Simulation summary

formula & symmetry & functional & remark & result \\
\hline
Sc₂InN (scandium indium nitride) & P6₃/mmc & r2SCAN & - & rigidity modulus 75.3 GPa; tensile modulus 184 GPa; transverse contraction ratio 0.22; volumetric mass density 5.30 g/cm^3; bulk modulus 108 GPa; universal anisotropy index A^U 0.05 \\
half-Heusler TaPtGa & - & r2SCAN & - & pressure coefficient of the band gap dE_g/dP 2.0 meV/GPa; computed change in band gap per unit volumetric strain -0.39 eV; computed slope of the minimum direct gap vs. ln(V/V_0) -0.51 eV; bulk modulus 194 GPa \\
Cs₂SrUSe₄ (cesium strontium uranium selenide) & P2/m & r2SCAN+rVV10 & - & V_zz(Sr) 2.83 ×10²¹ V/m²; EFG asymmetry parameter η at the Sr site 0.70; magnitude of C_Q(Sr) 20.8 MHz; highest NQR transition frequency for Sr 3.33 MHz \\
HfZr3Bi2Sb2 & P3m1 & r2SCAN+rVV10 & - & bulk modulus B 97 GPa \\
Ba6 Bi2 N1 P1 & P2₁/c & r2SCAN+rVV10 & - & conduction-band density-of-states effective mass 0.69 mₑ; N_c at 300 K 1.4e+19 cm^-3; CB1–CB2 separation 0.07 eV; hole effective mass m_p* 0.87 mₑ; hole density-of-states effective mass 1.3 mₑ; effective density of states in the valence band at 300 K 3.9e+19 cm^-3 \\
Sr₂IrPtN (strontium iridium platinum nitride) & P4/mmm & r2SCAN & - & V_zz(Sr) -6.58 ×10²¹ V/m²; EFG asymmetry parameter η at the Sr site 0.18; magnitude of C_Q(Sr) 48.5 MHz; highest NQR transition frequency for Sr 8.07 MHz; V_zz(N) -4.79 ×10²¹ V/m²; EFG asymmetry parameter η at the N site 0.00 \\
Cs₃KZn₂H₈ (cesium potassium zinc hydride) & P3̄m1 & r2SCAN & - & magnitude of C_Q(Zn) 8.63 MHz; highest NQR transition frequency for Zn 2.59 MHz \\
HfRu₂IrB (hafnium ruthenium iridium boride) & P4/mmm & r2SCAN & metallic, and in good metals electrons carry most of the heat & bulk modulus divided by modulus of rigidity 1.60; v_l 5.95 km/s; shear wave velocity 3.48 km/s; Debye-averaged speed of sound 3.86 km/s; Debye temperature 479 K; κ_min 1.3 W/(m·K) \\
Eu₂ThH₈ (europium thorium hydride) & Immm & r2SCAN shifted to the HSE06 gap & - & long-wavelength limit of the optical refractive index n_∞ 2.97; ion-clamped dielectric constant 8.81; index of refraction n for 589 nm light 2.00; Δn (long-wavelength limit) 0.327; birefringence at a wavelength of 589 nm 0.478; lowest photon energy with direct absorption coefficient α_dir ≥ 1 μm⁻¹ 1.25 eV \\
SrRh2H7 & Cmmm & r2SCAN & - & CIE L* 79; CIELAB a* -1; CIELAB yellow-blue coordinate b* 13; C* value in CIELAB color space 13 \\
As1 Ba1 O6 Pd1 & P312 & r2SCAN & - & 5p orbital population per Ba atom (occupied states) 5.9; occupied Ba 5p band center relative to the Fermi level -10.43 eV; 4d orbital population per Pd atom (occupied states) 7.7; occupied Pd 4d band center relative to the Fermi level -4.04 eV; 4s orbital population per As atom (occupied states) 0.6; occupied As 4s band center relative to the Fermi level -8.91 eV \\
LiTlCuBr₄ (lithium thallium copper bromide) & P1̄ & r2SCAN+U+rVV10 & - & V_zz(Li) 0.055 ×10²¹ V/m²; EFG asymmetry parameter η at the Li site 0.68; magnitude of C_Q(Li) 0.053 MHz; highest NQR transition frequency for Li 0.029 MHz; V_zz(Tl) 5.14 ×10²¹ V/m²; EFG asymmetry parameter η at the Tl site 0.64 \\
intermetallic Hf₃Cu₄Zn₂ & C2/m & r2SCAN & - & computed band gap including spin-orbit coupling 0.00 eV \\
C8H12N6NiO2S2 & P21/c & r2SCAN+rVV10 & - & magnetic moment 0.0 Bohr magnetons per atom \\
Ac₂ZnMnO₆ (actinium zinc manganese oxide) & C2/m & r2SCAN+U & - & magnitude of C_Q(Mn) 0.951 MHz; highest NQR transition frequency for Mn 0.274 MHz; V_zz(Ac) -6.59 ×10²¹ V/m²; EFG asymmetry parameter η at the Ac site 0.95 \\
diindium pentatelluride(I) & Cc & r2SCAN+rVV10 & - & mean Bader basin volume V_Bader of In 22.8 Å³; mean Bader basin volume V_Bader of Te 40.0 Å³ \\